| compound | symmetry | system | method | remark | result |
|---|---|---|---|---|---|
| TiCu2(010) surface | Cmcm, #63 | slab thickness = 11.3 Å | r²SCAN | - | work function φ 4.61 eV |
| SnSbSe3 | R-3, #148 | - | PET-OMAD-S+D3(BJ) (machine-learned potential) | - | bulk modulus B0 39 GPa |
| Mg2Au3Ag2Hg2 | Cm | - | MACE-MPA-0 (machine-learned potential) | - | ΘD (elastic) 156.5 K |
| Rb2AsP2 | Fmmm | neutral Rb vacancy (8-fold site), 50-atom cell, from the pure elements | MACE-MPA-0 (machine-learned potential) | - | E_f 1.37 eV |
| Hf2SnS6 | P-31m, #162 | 2D form, 2 ML | r2SCAN+D3(BJ) | - | hole eff. mass (directional harmonic avg.) 0.330 m0 |
| TiTcCoSn | F-43m, #216 | - | PBEsol | - | calculated band gap Eg 0.00 eV |
| Sc3S4 | I4/mmm, #139 | neutral sulfur monovacancy (4-fold site), Sc-rich limit, 35-atom supercell | r²SCAN | - | E_f 0.72 eV |
| Ta5CN4 | P-6m2, #187 | neutral tantalum monovacancy (site 1 of 3), 40-atom supercell | PBEsol | - | average DOS within approximately ±0.4 eV of the Fermi level 0.268 states/eV per atom |
| Ni6InPdSn3Sb | Pmm2, #25 | - | PBEsol | - | formation energy -0.23 eV/atom |
| Na2ZnSn2S6 | Fdd2, #43 | mercury substituting for sodium, substituted fraction x = 1/8 | HSE06 | - | length of lattice vector a 13.02 angstrom; lattice parameter b 23.99 angstrom; c lattice constant 7.405 angstrom; average distance from the impurity site to the 4 nearest atoms 2.963 angstrom; ΔV/V (per-atom volumes) 0.461 % |
| Al2WO6 | P42/mnm, #136 | molybdenum substituting for tungsten, substituted fraction x = 1/4 | LAK | doubtful: it includes the strain energy of another functional's geometry | ΔE_sub 1.06 eV |
| ScVO4 | C2/c, #15 | titanium substituting for scandium, substituted fraction x = 1/4 | vdW-DF2 | - | net μ_spin per cell 0.959 μB; largest atomic spin magnetic moment 0.781 μB |